{"compound": "SrCaZnN2", "space_group": "Cmcm", "method": "optB88-vdW", "highest Γ-point phonon frequency of the simulation cell [1/cm]": 645.6, "formation energy referenced to the I4/mmm phases of Ca2ZnN2 and Sr2ZnN2 [meV per atom]": 26.63}
{"compound": "ordered Bi2S0.5Se0.5Te2", "space_group": "C2/m", "system": "2D slab, 1 layer", "method": "PBE+D3(BJ)", "ΔE_f [eV per atom]": -0.23}